Calculated properties

Experiment gives Cu3Zn (phase not stated) a formation enthalpy of -30.1 kJ/mol (298 K). According to MACE-MPA-0 (machine-learned potential), L12 Cu₃Zn has an E_form of -0.07 eV/atom.